Computed values

GaP in F-43m, Si on P's site at the P core of the perfect 60° dislocation, Burgers vector 1/2⟨110⟩, line along ⟨110⟩, glide plane (111), core structure: glide set, with a 5/7 ring and a single period, one defect per 15.4 Å of line by r2SCAN -> distance from Si to its nearest atom (at the core, charge +1) 2.21 Å, Löwdin charge of Si (at the core, charge +1) 0.16 e, distance of its best site from the core's centre (charge +1) 0.9 Å, excess Voronoi volume of its best site in the clean core (charge +1) 6.5 %